With HSE06, we obtain for the point defect Sb$_\text{Ba}$ in rhombohedral BaTiO$_{3}$ (remark: this charge state isn't settled) a distance from the Sb atom to its nearest neighbour, O (charge +3) of 1.93 Å, a displacement of the Sb atom from the lattice site (charge +3) of 0.99 Å, a distance from the Sb atom to its nearest neighbour, O (charge +1) of 2.11 Å and a displacement of the Sb atom from the lattice site (charge +1) of 0.77 Å.